Simulation summary

[HSEsol] InSbSe, sheet (remark: doubtful): EA = 3.7 eV
[DFT (r2SCAN)] Hf3Ni2Ru4Sc3 in I4/mmm, No. 139: ΔEf = -0.7 eV/atom
[hybrid DFT (HSE06)] Bi12Ge3Si2Te19 in Cm, No. 8, near pair: theoretical width of the largest electronic gap close to EF = 0.214 eV, theoretical occupied-unoccupied gap = 0.214 eV
[PET-OMat-S (machine-learned potential)] Ge2SiSr3Zn3 in R32, No. 155: speed of sound (shear waves, polycrystal) = 2.669 km/s, θD^el = 300.4 K
[hybrid DFT (HSE06)] CaGa4O7 in C2/c, No. 15, carbon-on-oxygen substitution (site 1 of 4), site fraction 1/14: substitution energy E_sub = 7.7 eV
[DFT (LDA)] GeS3Sr in Pm-3m, No. 221: electronic density of states near the Fermi level (within about 0.4 eV) = 0.500 states/eV per atom
[PET-OMat-S (machine-learned potential)] Au4InSn5 in C2/m, No. 12, silver-on-gold substitution (next to 2 In and 4 Sn), site fraction 1/20: substitution energy E_sub = 0.6 eV
[DFT (PBEsol)] Fe4Zn3, slab cut parallel to the (001) plane, approx. thickness: 10 Å, orientation: {100} (parent cubic basis), substitution: Ag for outermost Zn: magnetic moment = 1.4 μB/atom
[DFT (PBEsol)] HfMn in Fd-3m, No. 227, zirconium-on-hafnium substitution, site fraction 1/12 (remark: doubtful): a = 11.46 Å, mean dopant–neighbour distance over the 14 closest atoms = 3.003 Å, relative change in volume per atom = 0.389 %
[SevenNet-0 (machine-learned potential)] NaInGe2O6 in C2/c, S substituting for O (2-fold site), 1 in 24: substitution energy E_sub = 2.9 eV
[hybrid DFT (HSE06)] AlBi2Hf3Zr3 in P-62m, No. 189, neutral aluminum-on-bismuth antisite defect, vs. pure elements, 27 atoms/cell (remark: doubtful: it includes the strain energy of another functional's geometry): E_f = 0.8 eV
[DFT (LDA)] MnS6Y2Zr in R3, No. 146: maximum site-projected spin moment = 4.382 μB
[DFT (PBEsol)] HgS3SeZn3 in R3m, No. 160: lowest zone-center optical phonon frequency (negative if imaginary) = 28.28 cm^-1
[DFT (PBEsol)] ZrMnCu4 in F-43m: atomic volume = 13 Å^3/atom
[DFT (PBEsol)] Ni4Zn in I4/m, (110) surface, 11.8 Å film: electronic density of states near the Fermi level (within about 0.2 eV) = 1.428 states/eV per atom, spin polarization near the Fermi level = -61.99 %, maximum site-projected spin moment = 0.556 μB
[DFT (r2SCAN)] AgAu2 (100) surface in Pnma, No. 62, t_film = 5.8 Å: surface energy γ = 1.1 J m-2